Calculated properties

Within r2SCAN + spin-orbit coupling, MnPt12Cu3 (P4/mmm) is found to have a magnetocrystalline anisotropy energy per unit volume of -1.35 MJ/m³, a MCA energy of -2.0 meV per magnetic atom and a spin-only saturation magnetization μ₀M_s of 0.25 T.
Within r2SCAN, CsCrTe2O8 (P-3) is found to have a magnitude of the spin contribution to the chromium magnetic moment in the presence of SOC of 2.37 μ_B.
Within r2SCAN, Ba2HoOsO6 (Fm-3m) is found to have an electron effective mass of 0.76 m_e.
Within r2SCAN, VMo7 (P4/mmm) is found to have a real relative permittivity (n² − k²) at 633 nm of -1.7 and an imaginary part of the dielectric function at 633 nm of 29.
Ba2In4Ga3Bi (P-4m2) was studied in r2SCAN, where its ħω_p equals 4.23 eV, its Fermi velocity vF (rms) equals 8.12 ×10⁵ m/s, its interconnect figure of merit ρλ equals 24.5 ×10⁻¹⁶ Ω m², its minimum unscreened plasma frequency equals 1.36 eV, its Drude plasma energy (maximum over directions) equals 5.10 eV and its figure of merit ρλ along the optimal transport axis equals 17.3 ×10⁻¹⁶ Ω m².
NaMg4Bi3 (R-3m) was studied in HSE06, where its calculated Eg equals 0.50 eV.
BiAuIn4Se8 (R3m) was studied in r2SCAN shifted to the HSE06 gap + spin-orbit coupling, where its long-wavelength refractive index equals 3.57, its high-frequency dielectric constant equals 12.8, its real refractive index (589 nm) equals 3.81, its long-wavelength Δn equals 0.132, its birefringence value (Δn) at λ = 589 nm equals 0.077 and its direct absorption onset at α = 1 μm⁻¹ equals 0.50 eV.
CoAuTe2 (R-3m) was studied in r2SCAN, where its net magnetic moment μ equals 0.01 μB/atom.
Ru2Rh3Pt3 (Immm) was studied in r2SCAN, where its mean interband ε″ (800–2500 nm) equals 108.
IrPt5Zn6 (P2/m) was studied in r2SCAN, where its absorptive part of the interband relative permittivity at 0.5 eV equals 28, its absorptive part of the interband relative permittivity at 0.75 eV equals 20, its absorptive part of the interband relative permittivity at 1 eV equals 19, its absorptive part of the interband relative permittivity at 1.25 eV equals 17, its absorptive part of the interband relative permittivity at 1.5 eV equals 16 and its absorptive part of the interband relative permittivity at 2 eV equals 14.
TiCuSn (I4/mmm) was studied in r2SCAN, where its CIELAB lightness L* equals 75, its a* value equals 2, its CIELAB yellow-blue coordinate b* equals 8 and its CIE 1976 a,b chroma equals 8.
Within r2SCAN+rVV10, BaRhBi (C2/m) is found to have a modulus of rigidity (G) of 19.2 GPa, a Young's modulus of 50.2 GPa, a lateral contraction ratio ν of 0.31, a ρ of 8.43 g/cc, a modulus of hydrostatic compression of 40.6 GPa and a universal anisotropic index of 0.85.
Within r2SCAN, Ta4Nb3W (Pmna) is found to have a formation energy per atom of -0.01 eV per atom.
Within r2SCAN, Pd5Pt2Ag2 (P-1) is found to have a bulk modulus B0 of 180 GPa.
Within r2SCAN+rVV10, C6H14O (C2/m) is found to have a formation energy per atom of -0.26 eV per atom.
Ag2RuBr4F2 (C2/m) was studied in r2SCAN+rVV10 shifted to the HSE06 gap, where its refractive index at 589 nm at 31° to the c axis equals 2.43, its principal refractive index at 589 nm (33° from a) equals 2.75 and its refractive index n along [010] at λ = 589 nm equals 3.01.
Sc3TaRh12 (P4/mmm) was studied in r2SCAN, where its formation energy per atom equals -0.65 eV per atom.
SiO2 (C2/m) was studied in r2SCAN shifted to the HSE06 gap, where its direct absorption onset at α = 1 μm⁻¹ equals 9.14 eV, its calculated optical absorption onset relative to Eg equals 1.80 eV, its direct absorption onset at α = 10 μm⁻¹ equals 9.43 eV, its 589 nm absorption coefficient due to k-conserving transitions equals 0.00 per μm and its theoretical maximum power conversion efficiency of a 0.5 μm thick solar cell from direct absorption equals 0.0 %.
Within r2SCAN, Ca2Rh2Bi (C2/c) is found to have a formation energy per atom of -0.60 eV per atom.
NaScCu2P2 (P-3m1) was studied in HSE06, where its calculated Eg equals 0.00 eV.
Within r2SCAN, ErRhGe (Pnma) is found to have a spectral position of the reflectivity minimum of 630 nm and a minimum reflectance of the dip of 42 %.
Within r2SCAN, K2CuH3 (Cmce) is found to have an avg. Bader vol. (K) of 22.4 Å3, an avg. Bader vol. (Cu) of 18.5 Å3 and an avg. Bader vol. (H) of 12.3 Å3.
Within r2SCAN+rVV10, NaCd2AlSe4 (I-42m) is found to have a mean Bader charge on sodium atoms of 0.84 e, a mean Bader charge on cadmium atoms of 0.82 e, a mean Bader charge on aluminum atoms of 2.25 e and a mean Bader charge on selenium atoms of -1.18 e.
Within r2SCAN, skutterudite Sn3Ir2S3 (R-3) is found to have a band center ε_3p − E_VBM of occupied S states of -4.39 eV.
CaIrInSn (Amm2) was studied in r2SCAN, where its CIELAB lightness L* equals 73, its a* value equals 3, its CIELAB yellow-blue coordinate b* equals 2 and its CIE 1976 a,b chroma equals 4.
Ti2VPd9 (P4/mmm) was studied in r2SCAN, where its DOS at EF equals 0.26 per eV per atom.
Within r2SCAN, K4PaO5 (P-1) is found to have a 3p-projected electron count per K site in the occupied bands of 6.0, a band center ε_3p − E_VBM of occupied K states of -12.26 eV, a 6d-projected electron count per Pa site in the occupied bands of 1.7, a band center ε_6d − E_VBM of occupied Pa states of -2.33 eV, a 5f-projected electron count per Pa site in the occupied bands of 1.6 and a band center ε_5f − E_VBM of occupied Pa states of -1.27 eV.
C13H10F3NO2 (P-1) was studied in r2SCAN+rVV10, where its electron mass 7° off the a-axis equals 7.5 m_e and its effective electron mass along a direction 7° from [010] equals 12 m_e.
Within r2SCAN, BaRhZnIn2 (P4/mmm) is found to have an avg. Bader vol. (Ba) of 29.6 Å3, an avg. Bader vol. (Rh) of 23.1 Å3, an avg. Bader vol. (Zn) of 22.1 Å3 and an avg. Bader vol. (In) of 28.2 Å3.
Y8GeSe3S3 (R-3m) was studied in r2SCAN, where its mean Bader charge on yttrium atoms equals 1.55 e, its mean Bader charge on germanium atoms equals -2.13 e, its mean Bader charge on selenium atoms equals -1.63 e and its mean Bader charge on sulfur atoms equals -1.80 e.
KBSe4 (C2/c) was studied in r2SCAN+rVV10 shifted to the HSE06 gap, where its principal refractive index at 589 nm (60° from a) equals 2.21, its refractive index n along [010] at λ = 589 nm equals 2.39 and its refractive index at 589 nm at 28° to the c axis equals 2.92.
Within r2SCAN+rVV10, PuI4 (P-1) is found to have a net magnetic moment μ of 0.00 μB/atom.